{"formula": "SnPd4Sb3", "sg": "Imm2, #44", "xc": "DFT-r2SCAN", "states at the Fermi level per eV per atom of its element (Pd 4d)": 0.20, "states at the Fermi level per eV per atom of its element (Sn 5s)": 0.097, "states at the Fermi level per eV per atom of its element (Sn 5p)": 0.33, "states at the Fermi level per eV per atom of its element (Sb 5s)": 0.072, "states at the Fermi level per eV per atom of its element (Sb 5p)": 0.42}
{"formula": "Zn9AgRu2", "sg": "P4/mmm, #123", "xc": "DFT-r2SCAN", "permittivity at 633 nm (ε1)": -6.1, "permittivity at 633 nm (ε2)": 25}
{"formula": "Ca2Pd15Ag2", "sg": "R-3m", "xc": "DFT-r2SCAN", "colour CIELAB (L*)": 82, "colour CIELAB (a*)": 1, "colour CIELAB (b*)": 6, "colour CIELAB (C*)": 6}
{"formula": "ordered Mg0.5Zn0.5Se", "sg": "Pnma, #62", "xc": "r2SCAN+rVV10", "remark": "elastically unstable", "elastic constant (C11) [GPa]": 79.4, "elastic constant (C12) [GPa]": 28.5, "elastic constant (C13) [GPa]": 32.1, "elastic constant (C22) [GPa]": 65.4, "elastic constant (C23) [GPa]": 29.0, "elastic constant (C33) [GPa]": 62.3}
{"formula": "MnNiAsO6", "sg": "P-31c, #163", "xc": "r2SCAN+U", "states at the Fermi level per eV per atom of its element (Ni 3d)": 0.31, "states at the Fermi level per eV per atom of its element (Mn 3d)": 0.16, "states at the Fermi level per eV per atom of its element (As 4s)": 0.001, "states at the Fermi level per eV per atom of its element (As 4p)": 0.005, "states at the Fermi level per eV per atom of its element (O 2p)": 0.48}
{"formula": "Pt2PdRh4", "sg": "R-3m, #166", "xc": "DFT-r2SCAN", "sizes of spin moments (with spin-orbit coupling, Pd) [μB]": 0.25, "net spin moment (with spin-orbit coupling) [μB per formula unit]": 0.87}
{"formula": "In3AlSb4", "sg": "I-42m", "xc": "DFT-HSE06", "calculated band gap [eV]": 0.83}
{"formula": "Ti2AsSe6", "sg": "C2/m, #12", "xc": "r2SCAN+rVV10", "elastic constant (C44) [GPa]": 22.4, "elastic constant (C55) [GPa]": 27.8, "elastic constant (C66) [GPa]": 20.5, "elastic constant (C15) [GPa]": 17.0, "elastic constant (C25) [GPa]": 8.2, "elastic constant (C35) [GPa]": 25.0}
{"formula": "Ce3LiK4Se8", "sg": "R-3m, #166", "xc": "r2SCAN+rVV10", "mean Bader charge (K) [e]": 0.80, "mean Bader charge (Li) [e]": 0.91, "mean Bader charge (Ce) [e]": 1.86, "mean Bader charge (Se) [e]": -1.21}
{"formula": "AlCu4Si", "sg": "Cmcm, #63", "xc": "DFT-r2SCAN", "plasma frequency [eV]": 6.94, "rms Fermi velocity [×10⁵ m/s]": 9.16, "resistivity times mean free path [×10⁻¹⁶ Ω m²]": 9.74, "lowest plasma frequency [eV]": 5.50, "highest plasma frequency [eV]": 7.75, "resistivity times mean free path along best axis [×10⁻¹⁶ Ω m²]": 8.09}
{"formula": "Mg3(PO4)2", "sg": "P-1", "xc": "DFT-r2SCAN", "r2SCAN gap without the coupling [eV]": 5.92}
{"formula": "Ag2Mg10Sr", "sg": "Fmmm, #69", "xc": "DFT-r2SCAN", "formation energy [eV/atom]": -0.09}